compound; symmetry; case; method; site-averaged hafnium 4f7/2 XPS binding energy calculated with a core hole [eV]; ΔEB of Hf 4f7/2 (max − min over sites) [eV]
Hf3Si2; P4/mbm; element: Hf; r2SCAN, with a core hole; 13.80; 0.28